Simulation summary

Crystal & Case & Functional & Remark & ΔE$_{rxn}$ for the ligand-uptake step [eV] \\
\hline
m-HfO$_{2}$($\bar{1}$11), clean surface & reaction Hf(acac)3* + Hacac(g) → Hf(acac)4* + H* (on O) at a top Hf atom (originally bonded to 6 O), 1.31 nm² surface cell & HSE06-D3(BJ)//r2SCAN+rVV10 & not checked against measurements; a state may be metastable; crowded by its periodic images & -1.11 \\
α-AlF$_{3}$(01$\bar{1}$2), 5c site & reaction Al(acnac)* + F* + Hacnac(g) → Al(acnac)2* + HF(g) (acnac = 4-iminopent-2-en-2-olate) at a top Al atom (originally bonded to 5 F), 1.92 nm² surface cell & RPBE//r2SCAN+rVV10 & not checked against measurements; a state may be metastable & 1.84 \\